Simulation summary

| Compound | Symmetry | System | Method | Remark | Result | experiment |
|---|---|---|---|---|---|---|
| D022 Al3Ta | - | - | r2SCAN meta-GGA | - | cell length a 3.835 Å; c-axis length 8.504 Å | a = 5.433 Å (D0_22, enlarged cell, a is sqrt2 times conventional) |
| amorphous In-Ga-Zn oxide (In:Ga:Zn = 2:2:1) | - | O atom (bonded to 3 In and 1 Ga; 3.89 Å from the defect) at interstitial H (charge -1; as a hydroxyl; nearest metals Ga at 2.7 Å, In at 2.7 Å, In at 2.8 Å, In at 2.9 Å and In at 3.1 Å) | LAK on r2SCAN geometries | such values missed their lab check; a learned potential made the glass; metals trap two of the electrons, and in HSE06 such forms are almost never as stable as charge +1 | ¹⁷O C_Q -2.53 MHz | - |
| anatase TiO2 | I4_1/amd | C_i, in the lowest form on its migration path | HSE06 hybrid DFT | not checked against measurements | minimum eigenvalue of the elastic dipole tensor P(q = +4), electron chemical potential at the VBM (positive for a defect that expands the host) 17.2 eV; middle eigenvalue of the elastic dipole tensor, charge state +4, E_F at the valence band maximum (positive for lattice expansion) 18.9 eV; P_1 in the +4 charge state for E_F = E_v (elastic dipole principal values ordered P_1 ≥ P_2 ≥ P_3, positive for dilatation of the crystal) 20.6 eV | - |
| beta-Ga2O3 | C2/m | vacancy on O's site, threefold (two tetrahedral Ga neighbors) O site, neutral, 1e20 defects/cm³, 300 K, relaxation-time approximation | r2SCAN + T-matrix and Boltzmann transport | this method missed its lab check; a lower structure may have been missed; this charge state may not be the stable one | ν at 50% cumulative κ_L 2.1 THz; MFP at the 50% point of the phonon thermal conductivity accumulation function 82 nm | - |
| bilayer of α-In2Se3-type Ga2S3 (fourfold side down) on α-In2Se3-type Ga2S3 (fourfold side up) midway between AcBbA BcCaB and AcBbA CaAbC stacking | - | sites lettered from the bottom, anions in capitals | optB86b-vdW | not checked against measurements; sensitive to the choice of valence shells | bilayer energy minus that of the AcBbA BcCaB stacking order 14.40 meV per unit cell; vdW gap d_vdW (atomic plane to atomic plane) 3.244 Å | - |
| polar orthorhombic (Pca21) ZrO2 with Al on 6.25% of the cation sites, Y on 6.25% of the cation sites and compensating vacancies on 3.12% of the O sites | - | stress-free, one quasi-random Zr28Al2Y2O62 cell | r2SCAN meta-GGA | not checked against measurements; a more distorted form of the stress-free polar phase is lower | cell length a 5.296 Å; unit-cell parameter b 5.082 Å; unit-cell parameter c 5.102 Å | - |
| As2 Se3 | C2/m | C_As, on the 4i site with 3 Se neighbours at a mean 2.47 Å | HSE06 hybrid DFT | this method missed its lab check | (-1/+1) CTL above the VBM 0.69 eV; (-1/+1) CTL below the CBM 0.33 eV | - |
| O vacancy with 2 La substituting for 2 neighboring Hf near the a-HfO2/a-In3GaZn2O8 interface | - | 0.1 Å into the amorphous HfO2 from interface 1 | r2SCAN meta-GGA | one site in one model; the same calculation in HSE06 missed its lab check | Fermi level above the amorphous In3GaZn2O8 VBM at which charge states +2 and 0 have equal formation energy 0.11 eV | - |